{"compound": "Cu2HgSnTe4", "space_group": "I-42m", "system": "r2SCAN structure", "method": "r2SCAN with spin–orbit coupling + Boltzmann transport with a constant relaxation time", "remark": "the same calculation in r2SCAN missed its lab check on Hall coefficients for a constant mean free path; without dispersion, so weakly bound layers or chains may lie too far apart; its Fermi surface is small, so slight doping could change this greatly; it has a gap, or nearly one, in some functional, so may be no metal", "ordinary R_H at 295 K (H ∥ a, low-field limit, negative if electron-like) [×10⁻¹⁰ m³/C]": -611, "low-field ordinary Hall coefficient R_H at 295 K for B ∥ c [×10⁻¹⁰ m³/C]": -760, "directionally averaged low-field Hall coefficient R_0 at T = 295 K [×10⁻¹⁰ m³/C]": -661}
{"compound": "h-ZrRuP", "space_group": "#189", "system": "geometry optimized at the r²SCAN level", "method": "LAK + Boltzmann transport with a constant mean free path", "remark": "the same calculation in r2SCAN missed its lab check; a component's sign depends on the scattering that is assumed; so anisotropic that a polycrystal's value can lie far from the mean", "ordinary R_H at 295 K (H ∥ a, low-field limit, negative if electron-like) [×10⁻¹⁰ m³/C]": -0.020, "low-field ordinary Hall coefficient R_H at 295 K for B ∥ c [×10⁻¹⁰ m³/C]": 17.3, "directionally averaged low-field Hall coefficient R_0 at T = 295 K [×10⁻¹⁰ m³/C]": 5.77}
{"compound": "Ta2AlC MAX phase", "system": "geometry optimized at the r²SCAN level", "method": "r2SCAN with spin–orbit coupling + Boltzmann transport with a constant relaxation time", "remark": "the same calculation in r2SCAN missed its lab check on Hall coefficients for a constant mean free path; so anisotropic that a polycrystal's value can lie far from the mean", "ordinary R_H at 295 K (H ∥ a, low-field limit, negative if electron-like) [×10⁻¹⁰ m³/C]": -4.05, "low-field ordinary Hall coefficient R_H at 295 K for B ∥ c [×10⁻¹⁰ m³/C]": -0.263, "directionally averaged low-field Hall coefficient R_0 at T = 295 K [×10⁻¹⁰ m³/C]": -2.79}
{"compound": "NaCl-type ScAs", "system": "geometry optimized at the r²SCAN level", "method": "HSE06 + Boltzmann transport with a constant relaxation time", "remark": "the same calculation in r2SCAN missed its lab check on Hall coefficients for a constant mean free path; the mean Hall coefficient's sign depends on the scattering that is assumed", "normal Hall coefficient at 295 K (low field, negative for n-type conduction) [×10⁻¹⁰ m³/C]": 6.71}
{"compound": "Li2LaTa2O7", "space_group": "#139", "system": "geometry optimized at the r²SCAN level", "method": "LAK + Boltzmann transport with a constant relaxation time", "remark": "the same calculation in r2SCAN missed its lab check on Hall coefficients for a constant mean free path; the mean Hall coefficient's sign depends on the scattering that is assumed; so anisotropic that a polycrystal's value can lie far from the mean; numerically unsure, as it hardly conducts in one direction", "ordinary R_H at 295 K (H ∥ a, low-field limit, negative if electron-like) [×10⁻¹⁰ m³/C]": 9.67, "low-field ordinary Hall coefficient R_H at 295 K for B ∥ c [×10⁻¹⁰ m³/C]": -8.80, "directionally averaged low-field Hall coefficient R_0 at T = 295 K [×10⁻¹⁰ m³/C]": 3.51}
{"compound": "face-centered cubic Li", "system": "geometry optimized at the r²SCAN level", "method": "PBEsol + Boltzmann transport with a constant relaxation time", "remark": "the same calculation in r2SCAN missed its lab check on Hall coefficients for a constant mean free path", "normal Hall coefficient at 295 K (low field, negative for n-type conduction) [×10⁻¹⁰ m³/C]": -1.22}
{"compound": "LuMo6Se8", "space_group": "R-3", "system": "r2SCAN structure", "method": "PBEsol + Boltzmann transport with a constant relaxation time", "remark": "the same calculation in r2SCAN missed its lab check on Hall coefficients for a constant mean free path; the mean Hall coefficient's sign depends on the scattering that is assumed; so anisotropic that a polycrystal's value can lie far from the mean", "ordinary R_H at 295 K (H ∥ a, low-field limit, negative if electron-like) [×10⁻¹⁰ m³/C]": 12.1, "low-field ordinary Hall coefficient R_H at 295 K for B ∥ c [×10⁻¹⁰ m³/C]": 14.1, "directionally averaged low-field Hall coefficient R_0 at T = 295 K [×10⁻¹⁰ m³/C]": 12.8}
{"compound": "AuGa", "space_group": "#62", "system": "r2SCAN-relaxed structure, b < a < c", "method": "HSE06 + Boltzmann transport with a constant relaxation time", "remark": "the same calculation in r2SCAN missed its lab check on Hall coefficients for a constant mean free path; so anisotropic that a polycrystal's value can lie far from the mean", "ordinary R_H at 295 K (H ∥ a, low-field limit, negative if electron-like) [×10⁻¹⁰ m³/C]": -0.032, "ordinary Hall effect (OHE) coefficient in a weak b-axis magnetic field at 295 K (negative for electrons) [×10⁻¹⁰ m³/C]": -1.11, "low-field ordinary Hall coefficient R_H at 295 K for B ∥ c [×10⁻¹⁰ m³/C]": -0.258, "directionally averaged low-field Hall coefficient R_0 at T = 295 K [×10⁻¹⁰ m³/C]": -0.466}
{"compound": "LiCa2Si3", "space_group": "#58", "system": "crystal structure from r2SCAN, cell edges c, a, b in order of increasing length", "method": "LAK + Boltzmann transport with a constant mean free path", "remark": "the same calculation in r2SCAN missed its lab check; so anisotropic that a polycrystal's value can lie far from the mean; numerically unsure, as it hardly conducts in one direction", "ordinary R_H at 295 K (H ∥ a, low-field limit, negative if electron-like) [×10⁻¹⁰ m³/C]": 1.51, "ordinary Hall effect (OHE) coefficient in a weak b-axis magnetic field at 295 K (negative for electrons) [×10⁻¹⁰ m³/C]": 13.4, "low-field ordinary Hall coefficient R_H at 295 K for B ∥ c [×10⁻¹⁰ m³/C]": 23.1, "directionally averaged low-field Hall coefficient R_0 at T = 295 K [×10⁻¹⁰ m³/C]": 12.7}
{"compound": "CsCl-type YAl", "system": "geometry optimized at the r²SCAN level", "method": "r2SCAN with spin–orbit coupling + Boltzmann transport with a constant relaxation time", "remark": "the same calculation in r2SCAN missed its lab check on Hall coefficients for a constant mean free path", "normal Hall coefficient at 295 K (low field, negative for n-type conduction) [×10⁻¹⁰ m³/C]": -7.17}
{"compound": "Ba3Al5", "space_group": "#194", "system": "geometry optimized at the r²SCAN level", "method": "r2SCAN with spin–orbit coupling + Boltzmann transport with a constant mean free path", "remark": "the same calculation in r2SCAN missed its lab check; the mean Hall coefficient's sign depends on the scattering that is assumed", "ordinary R_H at 295 K (H ∥ a, low-field limit, negative if electron-like) [×10⁻¹⁰ m³/C]": 5.30, "low-field ordinary Hall coefficient R_H at 295 K for B ∥ c [×10⁻¹⁰ m³/C]": -1.45, "directionally averaged low-field Hall coefficient R_0 at T = 295 K [×10⁻¹⁰ m³/C]": 3.05}
{"compound": "HfIrSn", "space_group": "P-62m", "system": "r2SCAN structure", "method": "r2SCAN + Boltzmann transport with a constant relaxation time", "remark": "this method missed its lab check on Hall coefficients for a constant mean free path; so anisotropic that a polycrystal's value can lie far from the mean; numerically unsure, as it hardly conducts in one direction", "ordinary R_H at 295 K (H ∥ a, low-field limit, negative if electron-like) [×10⁻¹⁰ m³/C]": 10.5, "low-field ordinary Hall coefficient R_H at 295 K for B ∥ c [×10⁻¹⁰ m³/C]": 7.90, "directionally averaged low-field Hall coefficient R_0 at T = 295 K [×10⁻¹⁰ m³/C]": 9.65}